{"formula": "reaction Si2Cl6* → 2 SiCl3* on Si-terminated Mo3Si(110) precovered with 3.0 PF3 per nm²", "case": "1.35 nm² surface supercell", "xc": "harmonic transition-state theory on RPBE//rev-vdW-DF2", "remark": "the layer rearranges into a higher form than its reference, and a lower one may exist; any barrier to entering the layer is left out; only an estimate, as no saddle converged; may be too fast, as any rise to the separated fragments isn't counted", "log10 of the reaction probability per collision from the gas (300 °C, if the layer doesn't block it)": -30.8}
{"formula": "reaction Rh(cod)(Cp)* → Rh(cod)* + (Cp)* on Rh(111) precovered with 7.6 CO per nm²", "case": "1.57 nm² cell, cod: 1,5-cyclooctadiene", "xc": "harmonic transition-state theory on optB88-vdW//rev-vdW-DF2", "remark": "the same calculation in rev-vdW-DF2 missed its lab check on clean surfaces' barriers; the path may rise further; any barrier to entering the layer is left out; only an estimate, as no saddle converged; may be too fast, as any rise to the separated fragments isn't counted", "log10 of the reaction probability per collision from the gas (300 °C, if the layer doesn't block it)": 0.0}
{"formula": "the reaction Ir(MeCp)(chd)* → Ir(chd)* + (MeCp)* on Ir(111) precovered with 5.6 CO per nm²", "case": "1.61 nm² cell, chd: 1,3-cyclohexadiene", "xc": "harmonic transition-state theory on r2SCAN+rVV10//rev-vdW-DF2", "remark": "the same calculation in rev-vdW-DF2 missed its lab check on clean surfaces' barriers; any barrier to entering the layer is left out; DFT didn't follow the whole path", "log10 of the reaction probability per collision from the gas (300 °C, if the layer doesn't block it)": -1.6}
{"formula": "surface reaction SiH3N(CH3)2* → SiH2N(CH3)2* + H* over IrSi(011), Si-terminated, axes b < a < c, with a preadsorbed Ir density of 19.1 per nm²", "case": "1.57 nm² surface supercell", "xc": "harmonic transition-state theory on optB88-vdW//rev-vdW-DF2", "remark": "the same calculation in rev-vdW-DF2 missed its lab check on clean surfaces' barriers; the saddle is mainly another motion than the bond's breaking; may be too fast, as any rise to the separated fragments isn't counted", "log10 of the reaction probability per collision from the gas (300 °C)": 0.0}
{"formula": "reaction TiCpCl3* → TiCpCl2* + Cl* on Al-terminated Al3Ti(110) precovered with 17.1 H per nm²", "case": "1.4 nm² surface supercell", "xc": "harmonic transition-state theory on r2SCAN+rVV10//rev-vdW-DF2", "remark": "the same calculation in rev-vdW-DF2 missed its lab check on clean surfaces' barriers; the layer rearranges into a higher form than its reference, and a lower one may exist; the search may have missed a lower arrangement of the layer; any barrier to entering the layer is left out; may be too fast, as any rise to the separated fragments isn't counted", "log10 of the reaction probability per collision from the gas (300 °C, if the layer doesn't block it)": 0.0}
{"formula": "the reaction Cu(P(CH3)3)(Cp)* → Cu(P(CH3)3)* + (Cp)* on Al-terminated θ-CuAl2(001) precovered with 3.3 (Cp) per nm²", "case": "1.83 nm² cell", "xc": "harmonic transition-state theory on r2SCAN+rVV10//rev-vdW-DF2", "remark": "the same calculation in rev-vdW-DF2 missed its lab check on clean surfaces' barriers; the barrier may be far too high, as the path may not begin at the reactant's lowest pose; the surface itself rearranges; the layer rearranges into a higher form than its reference, and a lower one may exist; the search may have missed a lower arrangement of the layer; any barrier to entering the layer is left out; may be too fast, as any rise to the separated fragments isn't counted", "log10 of the reaction probability per collision from the gas (300 °C, if the layer doesn't block it)": -3.5}
{"formula": "dissociation of adsorbed Ti(N(CH3)2)4 into Ti(N(CH3)2)3* plus N(CH3)2* on C54-structured TiSi2(111), Si-terminated, preloaded with 13.2 H per square nanometre", "case": "1.82 nm² surface supercell", "xc": "harmonic transition-state theory on r2SCAN+rVV10//rev-vdW-DF2", "remark": "the same calculation in rev-vdW-DF2 missed its lab check on clean surfaces' barriers; the layer has a lower arrangement that the search missed; the surface itself rearranges; counts from the reactant's rearranged layer; the top may be too high, as its layer is in a higher form than the reactant's; the search may have missed a lower arrangement of the layer; may include a further rebuilding of the surface; any barrier to entering the layer is left out; may be too fast, as any rise to the separated fragments isn't counted", "log10 of the reaction probability per collision from the gas (300 °C, if the layer doesn't block it)": -8.5}
{"formula": "Ta(CH3)3Cl2* dissociation into Ta(CH3)3Cl* and Cl* on Si-terminated TaSi2(10-12) with 17.7 preadsorbed Ta atoms per nm²", "case": "1.53 nm² surface supercell", "xc": "harmonic transition-state theory on optB88-vdW//rev-vdW-DF2", "remark": "the same calculation in rev-vdW-DF2 missed its lab check on clean surfaces' barriers; the layer has a lower arrangement that the search missed; the barrier may be far too high, as the path may not begin at the reactant's lowest pose; the surface itself rearranges; may be too fast, as any rise to the separated fragments isn't counted", "log10 of the reaction probability per collision from the gas (300 °C)": 0.0}
{"formula": "reaction AlH3(N(CH3)3)* → AlH3* + N(CH3)3* on Al-terminated Al3Ta(110) precovered with 7.2 Cl per nm²", "case": "1.4 nm² surface supercell", "xc": "harmonic transition-state theory on rev-vdW-DF2", "remark": "this method missed its lab check on clean surfaces' barriers; the layer has a lower arrangement that the search missed; the surface itself rearranges; may include a further rebuilding of the surface; may be too fast, as any rise to the separated fragments isn't counted; further bonds break past the saddle", "log10 of the reaction probability per collision from the gas (300 °C, if the layer doesn't block it)": -1.2}
{"formula": "RuF5* dissociation to RuF4* + F* on F/Ru(0001) with an initial coverage of 11.8 F atoms/nm²", "case": "1.02 nm² surface supercell", "xc": "harmonic transition-state theory on RPBE//rev-vdW-DF2", "remark": "the barrier may be too high, as the path starts above the reactants' lowest state; may be too fast, as any rise to the separated fragments isn't counted", "log10 of the reaction probability per collision from the gas (300 °C, if the layer doesn't block it)": -31.6}
{"formula": "the reaction Mo((CH3)3CN)2(N(CH3)2)2* → Mo(CH3C(CH2)(CH3)N)((CH3)3CN)(N(CH3)2)2* + H* on Mo(321) precovered with 5.4 CH3 per nm²", "case": "1.67 nm² cell", "xc": "harmonic transition-state theory on r2SCAN+rVV10//rev-vdW-DF2", "remark": "the same calculation in rev-vdW-DF2 missed its lab check on clean surfaces' barriers; the layer rearranges into a higher form than its reference, and a lower one may exist; the search may have missed a lower arrangement of the layer; may be too fast, as any rise to the separated fragments isn't counted", "log10 of the reaction probability per collision from the gas (300 °C, if the layer doesn't block it)": 0.0}
{"formula": "Co(CO)3(NO)* ⟶ Co(CO)3* + NO* on Al/Co-terminated CoAl(110) with a CH3 areal density of 4.4 per nm²", "case": "0.91 nm² surface supercell", "xc": "harmonic transition-state theory on rev-vdW-DF2", "remark": "this method missed its lab check on clean surfaces' barriers; the barrier may be too high, as the path starts above the reactants' lowest state; the saddle has no imaginary mode on a rigid slab; the layer rearranges into a higher form than its reference, and a lower one may exist; may be too fast, as any rise to the separated fragments isn't counted", "log10 of the reaction probability per collision from the gas (300 °C, if the layer doesn't block it)": 0.0}
{"formula": "reaction Ti(CH3)Cl3* → Ti(CH3)Cl2* + Cl* on Al-terminated γ-TiAl(110) precovered with 6.6 C2H5 per nm²", "case": "1.37 nm² surface supercell", "xc": "harmonic transition-state theory on r2SCAN+rVV10//rev-vdW-DF2", "remark": "the same calculation in rev-vdW-DF2 missed its lab check on clean surfaces' barriers; the barrier may be far too high, as the path may not begin at the reactant's lowest pose; the surface itself rearranges; the layer rearranges into a higher form than its reference, and a lower one may exist; may include a further rebuilding of the surface; the barrier may be far too high, as the top wasn't joined to the reactant; no saddle, as the path falls straight to the products; the slab's lower magnetic state isn't used; may be too fast, as any rise to the separated fragments isn't counted", "log10 of the reaction probability per collision from the gas (300 °C, if the layer doesn't block it)": -17.0}
{"formula": "reaction Ru(Me-amd)2(CO)2* → Ru(CH3NC(CH3)NCH2)(Me-amd)(CO)2* + H* on Al-terminated RuAl(100) precovered with 1.9 Me-amd per nm²", "case": "1.61 nm² cell, Me-amd: N,N'-dimethylacetamidinate", "xc": "harmonic transition-state theory on r2SCAN+rVV10//rev-vdW-DF2", "remark": "the same calculation in rev-vdW-DF2 missed its lab check on clean surfaces' barriers; any barrier to entering the layer is left out; may be too fast, as any rise to the separated fragments isn't counted", "log10 of the reaction probability per collision from the gas (300 °C, if the layer doesn't block it)": -2.4}
{"formula": "elementary step CoH(PF3)4* → Co(PF3)4* + H* over Co/Si-terminated CoSi(100) with 20.5 Co adatoms per nm²", "case": "1.56 nm² surface supercell", "xc": "harmonic transition-state theory on r2SCAN+rVV10//rev-vdW-DF2", "remark": "the same calculation in rev-vdW-DF2 missed its lab check on clean surfaces' barriers; the energy of spin polarization is rev-vdW-DF2's; the slab's lower magnetic state isn't used; may be too fast, as any rise to the separated fragments isn't counted", "log10 of the reaction probability per collision from the gas (300 °C)": 0.0}
{"formula": "reaction SiH3CH3* → CH3* + SiH3* on Si-terminated NbSi2(10-12) precovered with 7.8 CH3 per nm²", "case": "1.53 nm² surface supercell", "xc": "harmonic transition-state theory on RPBE//rev-vdW-DF2", "remark": "the barrier may be far too high, as the path may not begin at the reactant's lowest pose; the surface itself rearranges; the layer rearranges into a higher form than its reference, and a lower one may exist; may include a further rebuilding of the surface; only an estimate, as no saddle converged", "log10 of the reaction probability per collision from the gas (300 °C, if the layer doesn't block it)": -26.5}
{"formula": "reaction SiH3N(CH3)2* → N(CH3)2* + SiH3* on Si-terminated CoSi2(111) precovered with 4.0 (Cp) per nm²", "case": "1.49 nm² surface supercell", "xc": "harmonic transition-state theory on rev-vdW-DF2", "remark": "this method missed its lab check on clean surfaces' barriers; the layer has a lower arrangement that the search missed; the barrier may be too high, as the path starts above the reactants' lowest state; the barrier may be too low, as DFT didn't follow the whole path; may be too fast, as any rise to the separated fragments isn't counted", "log10 of the reaction probability per collision from the gas (300 °C, if the layer doesn't block it)": -21.2}
{"formula": "the reaction SiH2I2* → SiH2I* + I* on Si-terminated NiSi2(111) precovered with 8.7 Cl per nm²", "case": "1.15 nm² cell", "xc": "harmonic transition-state theory on r2SCAN+rVV10//rev-vdW-DF2", "remark": "the same calculation in rev-vdW-DF2 missed its lab check on clean surfaces' barriers; the barrier may be too high, as the path starts above the reactants' lowest state; the surface itself rearranges; the layer rearranges into a higher form than its reference, and a lower one may exist", "log10 of the reaction probability per collision from the gas (300 °C, if the layer doesn't block it)": -25.8}
{"formula": "surface reaction SiH3CH3_ad → SiH2CH3_ad + H_ad on Si-terminated MoSi2(112) (tetragonal phase) in the presence of 12.1 coadsorbed O per nm²", "case": "1.24 nm² surface supercell", "xc": "harmonic transition-state theory on r2SCAN+rVV10//rev-vdW-DF2", "remark": "the same calculation in rev-vdW-DF2 missed its lab check on clean surfaces' barriers; the layer has a lower arrangement that the search missed; the surface itself rearranges; may include a further rebuilding of the surface", "log10 of the reaction probability per collision from the gas (300 °C, if the layer doesn't block it)": -10.9}
{"formula": "reaction Hf(CH3O)(MeCp)2(CH3)* → Hf(cyclo[C(CH2)CHCHCHCH])(CH3O)(MeCp)(CH3)* + H* on Hf/N-terminated HfN(100)", "xc": "harmonic transition-state theory on RPBE//rev-vdW-DF2", "log10 of the reaction probability per collision from the gas (300 °C)": -21.6}
{"formula": "SiH3N(CH3)2* → SiH2N(CH3)2* + H* elementary reaction on Si-terminated MnP-type RhSi ((011) facet, axes b < a < c) with an F precoverage of 10.1 per nm²", "case": "1.58 nm² surface supercell", "xc": "harmonic transition-state theory on optB88-vdW//rev-vdW-DF2", "remark": "the same calculation in rev-vdW-DF2 missed its lab check on clean surfaces' barriers; the layer has a lower arrangement that the search missed; the surface itself rearranges; counts from the reactant's rearranged layer; may include a further rebuilding of the surface; any barrier to entering the layer is left out; may be too fast, as any rise to the separated fragments isn't counted", "log10 of the reaction probability per collision from the gas (300 °C, if the layer doesn't block it)": 0.0}